First-principles data

With r2SCAN+rVV10, we obtain for a (100) slab of tetragonal CaZn2AlSi (I-4m2, #119) (slab thickness = 6.0 Å) a surface energy of 1.20 J/m². With DFT-PBEsol, we obtain for a (100) slab of tetragonal TaRhNiCu (I-4m2, #119) (slab thickness = 5.7 Å) a surface energy of 2.84 J/m². Calculations on a (11-20) slab of rhombohedral KScSe2 (R3m, #160) (slab thickness = 9.8 Å) with r2SCAN+SOC (remark: doubtful: it includes the strain energy of another functional's geometry) yield a surface energy of 0.55 J/m². Calculations on the (0001) surface of Ir3Al4 (R-3m) (6.7 Å film) with DFT (r2SCAN) yield a surface energy of 1.73 J/m². Calculations on a (110) slab of tetragonal BaSr3Zn2 (P4mm, #99) (slab thickness = 5.5 Å) with PET-OMat-S (machine-learned potential) yield a surface energy of 0.33 J/m². With DFT-PBEsol, we obtain for a (110) slab of tetragonal Zr2Ni2GaSb (I-42d, #122) (slab thickness = 6.3 Å) a surface energy of 2.02 J/m². With hybrid DFT (HSE06), we obtain for a (10-11) slab of trigonal HfCo2P2 (P-3m1, #164) (slab thickness = 13.9 Å) (remark: doubtful: it includes the strain energy of another functional's geometry) a surface energy of 1.53 J/m². With HISS+SOC, we obtain for a (001) slab of monoclinic IrInO4 (P2/c, #13) (slab thickness = 10.6 Å) (remark: doubtful: it includes the strain energy of another functional's geometry) a surface energy of 1.49 J/m².